gaseous Zr(OMe), name: methoxozirconium by binary-encounter-Bethe (BEB) theory on G0W0 levels//ωB97X-D3(BJ) (remark: not checked against measurements) -> Maxwellian electron-impact ionization rate coefficient at Te = 2 eV 3.6e-15 m³/s, Maxwellian electron-impact ionization rate coefficient at Te = 3 eV 1.3e-14 m³/s, Maxwellian electron-impact ionization rate coefficient at Te = 5 eV 4.4e-14 m³/s, Maxwellian electron-impact ionization rate coefficient at Te = 10 eV 1.3e-13 m³/s
gaseous CuCl(C2Me2), name: (2-butyne)chlorocopper by binary-encounter-Bethe (BEB) theory on Hartree-Fock orbitals with an ωB97M-V threshold (remark: not checked against measurements; its ionization threshold is unsure) -> Maxwellian electron-impact ionization rate coefficient at Te = 2 eV 4.1e-16 m³/s, Maxwellian electron-impact ionization rate coefficient at Te = 3 eV 3e-15 m³/s, Maxwellian electron-impact ionization rate coefficient at Te = 5 eV 1.8e-14 m³/s
gaseous Al(iBu)Cl2, name: dichloro(isobutyl)aluminium by binary-encounter-Bethe (BEB) theory on G0W0 levels//ωB97X-D3(BJ) (remark: not checked against measurements) -> Maxwellian electron-impact ionization rate coefficient at Te = 2 eV 3.5e-16 m³/s, Maxwellian electron-impact ionization rate coefficient at Te = 3 eV 3.5e-15 m³/s, Maxwellian electron-impact ionization rate coefficient at Te = 5 eV 2.6e-14 m³/s, Maxwellian electron-impact ionization rate coefficient at Te = 10 eV 1.4e-13 m³/s
gaseous CoCp(C2Me2), name: (2-butyne)(cyclopentadienyl)cobalt by binary-encounter-Bethe (BEB) theory on G0W0 levels//ωB97X-D3(BJ) (remark: not checked against measurements; a ground state's spin is unsure) -> Maxwellian electron-impact ionization rate coefficient at Te = 2 eV 1.2e-15 m³/s, Maxwellian electron-impact ionization rate coefficient at Te = 3 eV 7.6e-15 m³/s, Maxwellian electron-impact ionization rate coefficient at Te = 5 eV 4.1e-14 m³/s, Maxwellian electron-impact ionization rate coefficient at Te = 10 eV 1.9e-13 m³/s
gaseous ZrCl(NMe2), name: chloro(dimethylamido)zirconium by binary-encounter-Bethe (BEB) theory on G0W0 levels//ωB97X-D3(BJ) (remark: not checked against measurements; a ground state's spin is unsure) -> Maxwellian electron-impact ionization rate coefficient at Te = 2 eV 1.8e-15 m³/s, Maxwellian electron-impact ionization rate coefficient at Te = 3 eV 8.6e-15 m³/s, Maxwellian electron-impact ionization rate coefficient at Te = 5 eV 3.9e-14 m³/s, Maxwellian electron-impact ionization rate coefficient at Te = 10 eV 1.6e-13 m³/s
gaseous RuH2(CO)2, name: dicarbonyldihydridoruthenium by binary-encounter-Bethe (BEB) theory on G0W0 levels//ωB97X-D3(BJ) (remark: not checked against measurements) -> Maxwellian electron-impact ionization rate coefficient at Te = 2 eV 5.3e-16 m³/s, Maxwellian electron-impact ionization rate coefficient at Te = 3 eV 3.6e-15 m³/s, Maxwellian electron-impact ionization rate coefficient at Te = 5 eV 2e-14 m³/s, Maxwellian electron-impact ionization rate coefficient at Te = 10 eV 9.7e-14 m³/s
gaseous GaCl2(PH3), name: dichloro(phosphine)gallium by binary-encounter-Bethe (BEB) theory on G0W0 levels//ωB97X-D3(BJ) (remark: not checked against measurements) -> Maxwellian electron-impact ionization rate coefficient at Te = 2 eV 5.7e-16 m³/s, Maxwellian electron-impact ionization rate coefficient at Te = 3 eV 4.2e-15 m³/s, Maxwellian electron-impact ionization rate coefficient at Te = 5 eV 2.5e-14 m³/s, Maxwellian electron-impact ionization rate coefficient at Te = 10 eV 1.2e-13 m³/s
gaseous B(OEt)2, name: diethoxoboron by binary-encounter-Bethe (BEB) theory on G0W0 levels//ωB97X-D3(BJ) (remark: not checked against measurements) -> Maxwellian electron-impact ionization rate coefficient at Te = 2 eV 3.6e-16 m³/s, Maxwellian electron-impact ionization rate coefficient at Te = 3 eV 2.8e-15 m³/s, Maxwellian electron-impact ionization rate coefficient at Te = 5 eV 1.9e-14 m³/s, Maxwellian electron-impact ionization rate coefficient at Te = 10 eV 1.1e-13 m³/s
gaseous Ru(OH), name: hydroxoruthenium by binary-encounter-Bethe (BEB) theory on G0W0 levels//ωB97X-D3(BJ) (remark: not checked against measurements) -> Maxwellian electron-impact ionization rate coefficient at Te = 2 eV 9.3e-16 m³/s, Maxwellian electron-impact ionization rate coefficient at Te = 3 eV 5.1e-15 m³/s, Maxwellian electron-impact ionization rate coefficient at Te = 5 eV 2.3e-14 m³/s, Maxwellian electron-impact ionization rate coefficient at Te = 10 eV 9e-14 m³/s
gaseous SbO, name: antimony monoxide by binary-encounter-Bethe (BEB) theory on Hartree-Fock orbitals with an ωB97M-V threshold (remark: not checked against measurements) -> Maxwellian electron-impact ionization rate coefficient at Te = 2 eV 3.3e-16 m³/s, Maxwellian electron-impact ionization rate coefficient at Te = 3 eV 2.1e-15 m³/s
gaseous WCl5(OH), name: pentachloro(hydroxo)tungsten by binary-encounter-Bethe (BEB) theory on G0W0 levels//ωB97X-D3(BJ) (remark: not checked against measurements) -> Maxwellian electron-impact ionization rate coefficient at Te = 2 eV 4.5e-16 m³/s, Maxwellian electron-impact ionization rate coefficient at Te = 3 eV 4.3e-15 m³/s, Maxwellian electron-impact ionization rate coefficient at Te = 5 eV 3.1e-14 m³/s, Maxwellian electron-impact ionization rate coefficient at Te = 10 eV 1.7e-13 m³/s
gaseous MgCpCl, name: chloro(cyclopentadienyl)magnesium by binary-encounter-Bethe (BEB) theory on Hartree-Fock orbitals with an ωB97M-V threshold (remark: not checked against measurements) -> Maxwellian electron-impact ionization rate coefficient at Te = 2 eV 5.6e-16 m³/s, Maxwellian electron-impact ionization rate coefficient at Te = 3 eV 4.1e-15 m³/s, Maxwellian electron-impact ionization rate coefficient at Te = 5 eV 2.4e-14 m³/s, Maxwellian electron-impact ionization rate coefficient at Te = 10 eV 1.2e-13 m³/s
gaseous MnO(OH)2, name: dihydroxooxomanganese by binary-encounter-Bethe (BEB) theory on G0W0 levels//ωB97X-D3(BJ) (remark: not checked against measurements) -> Maxwellian electron-impact ionization rate coefficient at Te = 2 eV 1.1e-16 m³/s, Maxwellian electron-impact ionization rate coefficient at Te = 3 eV 1.2e-15 m³/s, Maxwellian electron-impact ionization rate coefficient at Te = 5 eV 8.9e-15 m³/s, Maxwellian electron-impact ionization rate coefficient at Te = 10 eV 5.2e-14 m³/s
gaseous NbCl4(OtBu), name: (tert-butoxo)tetrachloroniobium by binary-encounter-Bethe (BEB) theory on G0W0 levels//ωB97X-D3(BJ) (remark: not checked against measurements) -> Maxwellian electron-impact ionization rate coefficient at Te = 2 eV 5.6e-16 m³/s, Maxwellian electron-impact ionization rate coefficient at Te = 3 eV 5.4e-15 m³/s, Maxwellian electron-impact ionization rate coefficient at Te = 5 eV 3.9e-14 m³/s, Maxwellian electron-impact ionization rate coefficient at Te = 10 eV 2.1e-13 m³/s
gaseous SnMe, name: methyltin by binary-encounter-Bethe (BEB) theory on G0W0 levels//ωB97X-D3(BJ) (remark: not checked against measurements) -> Maxwellian electron-impact ionization rate coefficient at Te = 2 eV 1.4e-15 m³/s, Maxwellian electron-impact ionization rate coefficient at Te = 3 eV 6.2e-15 m³/s, Maxwellian electron-impact ionization rate coefficient at Te = 5 eV 2.5e-14 m³/s, Maxwellian electron-impact ionization rate coefficient at Te = 10 eV 8.9e-14 m³/s
gaseous GaCl2(dmae), name: dichloro(2-dimethylaminoethoxo)gallium by binary-encounter-Bethe (BEB) theory on G0W0 levels//ωB97X-D3(BJ) (remark: not checked against measurements) -> Maxwellian electron-impact ionization rate coefficient at Te = 2 eV 4.4e-16 m³/s, Maxwellian electron-impact ionization rate coefficient at Te = 3 eV 4.1e-15 m³/s, Maxwellian electron-impact ionization rate coefficient at Te = 5 eV 2.9e-14 m³/s, Maxwellian electron-impact ionization rate coefficient at Te = 10 eV 1.6e-13 m³/s